r2SCAN+SOC predicts that tetragonal BaNaNb2O6 (#123) has a density of states within about 0.2 eV of the Fermi level of 0.182 states/eV per atom.